Calculated properties

Compound; Symmetry; System; Functional; Remark; Result
wurtzite GaN co-doped with Ca (8.33% of cation sites) and Nb (4.17% of cation sites); -; single-domain, fully relaxed Ga42Ca4Nb2N48 supercell, one special quasi-random structure; r2SCAN+rVV10; this method missed its lab check; "piezoelectric constant d33 4.8 pm/V; piezoelectric constant d31 -2.2 pm/V; piezoelectric constant d15 -3.7 pm/V; piezoelectric constant d33,f of a clamped film (along c) 3.25 pm/V"
alpha-Al2O3; R-3c; C on Al's site next to Zn on Al's site, charge -1, spin 1/2, about C1 symmetry, nucleus: Al with 6 O at 1.76 to 2.22 Å, 3.21 Å from the atom with the most spin; PBEsol on HSE06 geometries; the isotropic part lacks core polarization; "isotropic ²⁷Al hyperfine coupling a 18.4 MHz; axial ²⁷Al hyperfine coupling b (A∥ = a + 2b) 1.47 MHz"
decomposition of surface-bound HCOOH to surface-bound HCOO and H on Rh(111) with 3.0 coadsorbed PF3 per nm²; -; lateral cell area: 1.01 nm²; harmonic transition-state theory on rev-vdW-DF2; this method missed its lab check on clean surfaces' barriers; "log10 of the forward rate constant in s⁻¹ (200 °C) 10.1; log10 of the forward rate constant in s⁻¹ (300 °C) 10.6; log10 of the forward rate constant in s⁻¹ (400 °C) 11.0; log10 of the backward rate constant in s⁻¹ (300 °C, per site at unit coverages) 5.2"
lone Hf ad-atom directly on GaN(10-10), with no layer in between; -; -; HSE06+D3(BJ)//r2SCAN+rVV10; "the same calculation in r2SCAN+rVV10 missed its lab check on metal adatoms; the adatom is metastable, as it's lower once it enters or rearranges the surface"; adsorption energy from the free atom (negative if bound) -5.565 eV
(Sc, Sb) co-doped rutile TiO2 with 1 Sc and 1 Sb on Ti sites in 16 formula units; -; lowest-energy arrangement found, fully relaxed cell, space group Fmm2, axes of the ideal rutile cell with a ≤ b; r2SCAN+rVV10; "not checked against measurements; its symmetry isn't settled"; "lattice constant a 4.603 Å; lattice constant b 4.603 Å; lattice constant c 2.980 Å; volume per formula unit 31.57 Å³; largest deviation of a cell angle from 90° 0.1 degrees"
zinc blende GaAs; -; W_Ga center, global-minimum configuration found for each charge state; r2SCAN; "the spin is unsure; one charge would lose its carrier to a band"; "transition level above valence band (0/-1) 1.07 eV; pressure coefficient of the transition level's height above the valence band (0/-1) -3 meV/GPa; pressure coefficient of the transition level's depth below the conduction band (0/-1) 114 meV/GPa"
the reaction SiH2Cl2* → SiH2Cl* + Cl* on Ru/Si-terminated CsCl-type RuSi(110) precovered with 6.2 CO per nm²; -; 0.97 nm² cell; harmonic transition-state theory on RPBE//rev-vdW-DF2; -; log10 of the reaction probability per collision from the gas (300 °C, if the layer doesn't block it) -16.3
decomposition of surface-bound RuO4 to surface-bound RuO3 and O on Ru(10-15) with 8.9 coadsorbed CO per nm²; -; lateral cell area: 1.35 nm²; harmonic transition-state theory on optB88-vdW//rev-vdW-DF2; "the same calculation in rev-vdW-DF2 missed its lab check on clean surfaces' barriers; the barrier may be too high, as the path starts above the reactants' lowest state; the layer rearranges into a higher form than its reference, and a lower one may exist; the search may have missed a lower arrangement of the layer; the saddle is mainly another motion than the bond's breaking; may be too fast, as any rise to the separated fragments isn't counted"; log10 of the reaction probability per collision from the gas (300 °C, if the layer doesn't block it) 0.0
thermal ALD of CoSi2 on its own Si-terminated (111) facet with Co(iPr2DAD)2 in the first half-cycle and SiH3Cl in the second; -; doses: 10 Pa for 2 s then 100 Pa for 10 s, with 5 s purges, iPr-dad: 1,4-diisopropyl-1,4-diazabutadiene; a mean-field microkinetic model on r2SCAN+rVV10//rev-vdW-DF2 (worse than guessing on published processes); "this model missed its lab check; growth from the precursor alone may be false; the model has no sink for the precursor's carbon, so any that stays limits growth; no growth of CoSi2, with solid Si3N4 favoured; that may be false, as this functional puts deposition too far uphill"; "net Co growth per cycle (200 °C) 0.00 atoms/nm²; net Si growth per cycle (200 °C) 0.00 atoms/nm²"
ordered Hf0.5Zr0.5O2; Pc, No. 7; H_i-La_Zr complex, polar orthorhombic phase, Hf and Zr in alternate (001) planes, charge 0, C1 symmetry, local vibrational mode: the 2nd highest of 2, a bend or wag of H across its bond to O; r2SCAN; -; "harmonic wavenumber 939 cm-1; harmonic wavenumber (¹⁸O in place of ¹⁶O at an O 0.97 Å from the defect's H) 937 cm-1"
amorphous In2O3; -; hydroxyl's O at an O vacancy holding two H (charge +2); LAK ΔSCF on r2SCAN geometries; "a learned potential made the glass; without the cell's charged background, about 0.2 eV higher per unit of positive charge"; "core-level O 1s binding-energy shift (relative to its element's mean in the defect-free film, mean over 7 sites) 2.14 eV; core-level O 1s binding-energy shift (relative to its element's mean in the defect-free film, lowest of 7 sites) 1.63 eV; core-level O 1s binding-energy shift (relative to its element's mean in the defect-free film, highest of 7 sites) 2.79 eV"
the sublimation 1/2 Al2(NHtBu)2(NMe2)4(s) → AlC8H22N3(g); -; molecular crystal, space group P21/c, 2 formula units per primitive cell; PBE0-D4//rev-vdW-DF2; the same calculation in rev-vdW-DF2 missed its lab check on differences between like compounds; sublimation enthalpy at 298 K 177.7 kJ/mol